r2SCAN and r2SCAN+rVV10 run on PbCl2-type BaBrCl (Pnma) finished: highest polar longitudinal optical phonon frequency = 189 cm^-1
r2SCAN and HSE06 run on Li3Nb4O12 (P1) finished: highest polar longitudinal optical phonon frequency = 918 cm^-1
r²SCAN run on scheelite-type SrMoO4 (I41/a) finished: highest polar longitudinal optical phonon frequency = 917 cm^-1
r²SCAN run on orthorhombic cadmium zinc sulfide Cd₂ZnS₃ (Imm2) finished: highest polar longitudinal optical phonon frequency = 325 cm^-1